{"formula": "Ca3 Ga3 In2", "sg": "Cmcm", "xc": "r2SCAN", "field gradient Vzz (In) [×10²¹ V/m²]": -4.35, "field gradient's asymmetry (In)": 1, "quadrupole coupling size (In) [MHz]": 81.2, "highest NQR line (In) [MHz]": 12.4}
{"formula": "Ti2Pd2Au2InAl", "sg": "P-4m2", "xc": "r2SCAN", "absorption of a small sphere in water (400 to 700 nm) [μm²/μm³]": 13, "absorption of a small sphere in water (700 to 1350 nm) [μm²/μm³]": 6.9}
{"formula": "Br8 Mg1 Pb1 Sn2", "sg": "P2/m", "xc": "r2SCAN+rVV10", "distance to the next valence band [eV]": 0.14}
{"formula": "Co1 Pt5 Rh2", "sg": "Fmmm", "xc": "r2SCAN", "net moment [μB/atom]": 0.78}